Computed values

Calculations on CoS₂O₆F₂ (cobalt(II) fluorosulfate) (space group P3̄) with r2SCAN+U+rVV10 yield an average volume of cobalt atoms by Bader partitioning of 9.0 Å3, an average volume of sulfur atoms by Bader partitioning of 3.6 Å3, an average volume of oxygen atoms by Bader partitioning of 15.1 Å3 and an average volume of fluorine atoms by Bader partitioning of 14.7 Å3. Calculations on C12H14Cl2N2OS (space group P-1) with r2SCAN+rVV10 yield a d_NN(C–Cl) of 1.73 angstrom.